With Boltzmann equation in PET-MAD, on a structure that the potential relaxed and DFT didn't, we obtain for trigonal Pt2TiO6 (P-31m, No. 162) (temperature: 300) an average phonon thermal conductivity at room temperature from Boltzmann transport with an ML potential of 30.42 W/(m K), a lattice thermal conductivity along the most conductive direction at room temperature from the Boltzmann transport equation with a machine-learned potential of 35.17 W/(m K), a LTC in the most thermally resistive direction at room temperature from the phonon Boltzmann equation with MLIP force constants of 20.93 W/(m K), a max/min LTC anisotropy at room temperature (MLIP-BTE) of 1.68, an isotopically pure mean κL at room temperature (MLIP, BTE) of 30.79 W/(m K) and a mean relative phonon linewidth at room temperature (BTE, machine-learning potential) of 0.90 %.

With Boltzmann equation in PET-MAD, on a structure that the potential relaxed and DFT didn't, we obtain for rhombohedral MgW6O12 (R-3, No. 148) (temperature: 300) an average phonon thermal conductivity at room temperature from Boltzmann transport with an ML potential of 15.51 W/(m K), a lattice thermal conductivity along the most conductive direction at room temperature from the Boltzmann transport equation with a machine-learned potential of 15.79 W/(m K), a LTC in the most thermally resistive direction at room temperature from the phonon Boltzmann equation with MLIP force constants of 14.94 W/(m K), a max/min LTC anisotropy at room temperature (MLIP-BTE) of 1.06, an isotopically pure mean κL at room temperature (MLIP, BTE) of 15.61 W/(m K) and a mean relative phonon linewidth at room temperature (BTE, machine-learning potential) of 1.17 %.

Calculations on CaV2O6 (C2/m) (temperature: 300) with Boltzmann equation in PET-MAD, on a structure that the potential relaxed and DFT didn't yield an average phonon thermal conductivity at room temperature from Boltzmann transport with an ML potential of 2.97 W/(m K), a lattice thermal conductivity along the most conductive direction at room temperature from the Boltzmann transport equation with a machine-learned potential of 5.13 W/(m K), a LTC in the most thermally resistive direction at room temperature from the phonon Boltzmann equation with MLIP force constants of 1.41 W/(m K), a max/min LTC anisotropy at room temperature (MLIP-BTE) of 3.64, an isotopically pure mean κL at room temperature (MLIP, BTE) of 2.98 W/(m K) and a mean relative phonon linewidth at room temperature (BTE, machine-learning potential) of 6.00 %.

Calculations on rhombohedral KLaTe2 (R-3m, No. 166) (temperature: 300) with Boltzmann equation in PET-MAD, on a structure that the potential relaxed and DFT didn't yield an average phonon thermal conductivity at room temperature from Boltzmann transport with an ML potential of 2.38 W/(m K), a lattice thermal conductivity along the most conductive direction at room temperature from the Boltzmann transport equation with a machine-learned potential of 2.87 W/(m K), a LTC in the most thermally resistive direction at room temperature from the phonon Boltzmann equation with MLIP force constants of 1.41 W/(m K), a max/min LTC anisotropy at room temperature (MLIP-BTE) of 2.03, an isotopically pure mean κL at room temperature (MLIP, BTE) of 2.42 W/(m K) and a mean relative phonon linewidth at room temperature (BTE, machine-learning potential) of 1.59 %.

With Boltzmann equation in PET-MAD, on a structure that the potential relaxed and DFT didn't, we obtain for orthorhombic RbBaBi (Pnma, No. 62) (temperature: 300) an average phonon thermal conductivity at room temperature from Boltzmann transport with an ML potential of 0.70 W/(m K), a lattice thermal conductivity along the most conductive direction at room temperature from the Boltzmann transport equation with a machine-learned potential of 0.80 W/(m K), a LTC in the most thermally resistive direction at room temperature from the phonon Boltzmann equation with MLIP force constants of 0.56 W/(m K), a max/min LTC anisotropy at room temperature (MLIP-BTE) of 1.43, an isotopically pure mean κL at room temperature (MLIP, BTE) of 0.70 W/(m K) and a mean relative phonon linewidth at room temperature (BTE, machine-learning potential) of 1.99 %.

With Boltzmann equation in PET-MAD, on a structure that the potential relaxed and DFT didn't, we obtain for KScGa2O2N2 (R-3m) (temperature: 300) an average phonon thermal conductivity at room temperature from Boltzmann transport with an ML potential of 18.81 W/(m K), a lattice thermal conductivity along the most conductive direction at room temperature from the Boltzmann transport equation with a machine-learned potential of 24.89 W/(m K), a LTC in the most thermally resistive direction at room temperature from the phonon Boltzmann equation with MLIP force constants of 6.64 W/(m K), a max/min LTC anisotropy at room temperature (MLIP-BTE) of 3.75, an isotopically pure mean κL at room temperature (MLIP, BTE) of 19.26 W/(m K) and a mean relative phonon linewidth at room temperature (BTE, machine-learning potential) of 1.27 %.

Calculations on tetragonal CuBe2BS4 (I-42m, No. 121) (temperature: 300) with Boltzmann equation in PET-MAD, on a structure that the potential relaxed and DFT didn't yield an average phonon thermal conductivity at room temperature from Boltzmann transport with an ML potential of 18.83 W/(m K), a lattice thermal conductivity along the most conductive direction at room temperature from the Boltzmann transport equation with a machine-learned potential of 18.85 W/(m K), a LTC in the most thermally resistive direction at room temperature from the phonon Boltzmann equation with MLIP force constants of 18.80 W/(m K), a max/min LTC anisotropy at room temperature (MLIP-BTE) of 1.00, an isotopically pure mean κL at room temperature (MLIP, BTE) of 19.23 W/(m K) and a mean relative phonon linewidth at room temperature (BTE, machine-learning potential) of 0.88 %.

Calculations on rhombohedral gadolinium oxide (Gd2O3) (R-3c, No. 167) (temperature: 300) with Boltzmann equation in PET-OMat, on a structure that the potential relaxed and DFT didn't yield an average phonon thermal conductivity at room temperature from Boltzmann transport with an ML potential of 8.33 W/(m K), a lattice thermal conductivity along the most conductive direction at room temperature from the Boltzmann transport equation with a machine-learned potential of 8.61 W/(m K), a LTC in the most thermally resistive direction at room temperature from the phonon Boltzmann equation with MLIP force constants of 7.78 W/(m K), a max/min LTC anisotropy at room temperature (MLIP-BTE) of 1.11, an isotopically pure mean κL at room temperature (MLIP, BTE) of 8.38 W/(m K) and a mean relative phonon linewidth at room temperature (BTE, machine-learning potential) of 2.44 %. Measurements on Gd2O3 (Ia-3) find a thermal conductivity of 0.1 W/(cm K), or 10 W/(m K).